First-principles data

Task: estimate the WC result for Nb3In (Cmmm).
Answer: density of electronic states g(E) within roughly 0.2 eV on either side of the Fermi level 0.956 states/eV per atom

Task: estimate the PBEsol result for NbPt (P2/m) (on the lattice of NbCu).
Answer: density of electronic states g(E) within roughly 0.2 eV on either side of the Fermi level 0.501 states/eV per atom

Q: What does r2SCAN give for zinc selenide (ZnSe) (P63/mmc)?
A: The density of electronic states g(E) within roughly 0.2 eV on either side of the Fermi level is 0.077 states/eV per atom and the energy difference ΔE with respect to the zincblende phase is 334.7 meV per atom.

Q: What does HSE06 give for WV2Ru5 (Fmm2)?
A: The density of electronic states g(E) within roughly 0.2 eV on either side of the Fermi level is 0.672 states/eV per atom.

Task: estimate the HSE12s result for LiScCuAl (F-43m) (in the LiScAuAl lattice).
Answer: density of electronic states g(E) within roughly 0.2 eV on either side of the Fermi level 0.182 states/eV per atom and average electron speed at the Fermi level 4.039 10⁵ m/s

Task: estimate the r2SCAN result for TiCuZnAl (Pmmm) (in the TiAuZnAl lattice).
Answer: density of electronic states g(E) within roughly 0.2 eV on either side of the Fermi level 0.700 states/eV per atom and average electron speed at the Fermi level 3.721 10⁵ m/s

Task: estimate the LDA (VWN) result for Ca2Si3 (Immm).
Answer: density of electronic states g(E) within roughly 0.2 eV on either side of the Fermi level 0.477 states/eV per atom

Q: What does HSE06 give for Ti2PdAg (P4/mmm) (remark: doubtful)?
A: The density of electronic states g(E) within roughly 0.2 eV on either side of the Fermi level is 0.958 states/eV per atom.

Task: estimate the revTPSS result for ordered TiTa0.5Nb1.5 (Cmmm) (in the Ti2TaMo3 lattice).
Answer: density of electronic states g(E) within roughly 0.2 eV on either side of the Fermi level 1.643 states/eV per atom

Q: What does HISS give for AlGeS2 (R-3m)?
A: The density of electronic states g(E) within roughly 0.2 eV on either side of the Fermi level is 0.153 states/eV per atom and the average electron speed at the Fermi level is 8.735 10⁵ m/s.

Q: What does AM05 give for ordered Ni2Ge0.5Si0.5 (P4/mmm) (remark: doubtful)?
A: The density of electronic states g(E) within roughly 0.2 eV on either side of the Fermi level is 0.399 states/eV per atom.

Q: What does r2SCAN give for SrCa4Mg (P4/mmm)?
A: The density of electronic states g(E) within roughly 0.2 eV on either side of the Fermi level is 1.054 states/eV per atom, the direction-averaged ωp is 3.800 eV, the unscreened plasma energy in the basal plane is 3.971 eV, the c-axis Drude plasma frequency is 3.430 eV, the direction-averaged ρλ is 16.45 10⁻¹⁶ Ω m² and the basal-plane ρλ is 15.84 10⁻¹⁶ Ω m².

Q: What does WC give for NiAs-type scandium monotelluride?
A: The density of electronic states g(E) within roughly 0.2 eV on either side of the Fermi level is 0.852 states/eV per atom.

Q: What does SOGGA11 give for Ba2IrCu (R3m) (at 0.5 GPa)?
A: The density of electronic states g(E) within roughly 0.2 eV on either side of the Fermi level is 0.685 states/eV per atom.

Task: estimate the LDA (VWN) result for Pd2P (Fm-3m).
Answer: density of electronic states g(E) within roughly 0.2 eV on either side of the Fermi level 0.699 states/eV per atom and average electron speed at the Fermi level 5.558 10⁵ m/s

Q: What does r2SCAN give for CaAuRuSi2 (I-4m2)?
A: The density of electronic states g(E) within roughly 0.2 eV on either side of the Fermi level is 0.467 states/eV per atom.

Q: What does r2SCAN give for Hf5Se (C2/m)?
A: The density of electronic states g(E) within roughly 0.2 eV on either side of the Fermi level is 0.912 states/eV per atom.

Task: estimate the r2SCAN result for ScTiP2 (R-3m) (pressure: 15 GPa).
Answer: density of electronic states g(E) within roughly 0.2 eV on either side of the Fermi level 0.443 states/eV per atom and average electron speed at the Fermi level 5.014 10⁵ m/s

Q: What does HSE03+SOC give for ScPdAgZn (F-43m)?
A: The density of electronic states g(E) within roughly 0.2 eV on either side of the Fermi level is 0.457 states/eV per atom and the average electron speed at the Fermi level is 7.276 10⁵ m/s.

Task: estimate the PBEsol+SOC result for BaAg3Ga (I4mm).
Answer: density of electronic states g(E) within roughly 0.2 eV on either side of the Fermi level 0.515 states/eV per atom

Task: estimate the r2SCAN-L result for L12 ZrRh3 (Pm-3m) ((111) biaxial strain, ε = +1.2%).
Answer: density of electronic states g(E) within roughly 0.2 eV on either side of the Fermi level 0.917 states/eV per atom, average electron speed at the Fermi level 4.229 10⁵ m/s, elastic strain energy 5.712 meV per atom and average in-plane stress (tensile positive) 5.053 GPa

Q: What does LDA give for Mg3Cu2In (P4/mmm) ((001) biaxial strain, ε = +1.5%)?
A: The density of electronic states g(E) within roughly 0.2 eV on either side of the Fermi level is 0.300 states/eV per atom.

Task: estimate the r2SCAN result for LaCoNiAs2 (I-4m2) (-1% uniaxial strain parallel to [001]) (remark: doubtful: it relaxed to a cell whose proportions differ from the given one's by over 8%).
Answer: density of electronic states g(E) within roughly 0.2 eV on either side of the Fermi level 0.444 states/eV per atom, spin polarization near EF -0.06 %, largest single-site spin moment (m_max) 1.417 Bohr magnetons, elastic strain energy 0.291 meV per atom and uniaxial tensile stress (negative in compression) -0.590 GPa

Q: What does rVV10 give for MoAu8 (I4/mmm)?
A: The density of electronic states g(E) within roughly 0.2 eV on either side of the Fermi level is 0.645 states/eV per atom, the spin polarization near EF is 3.53 % and the largest single-site spin moment (m_max) is 2.151 Bohr magnetons.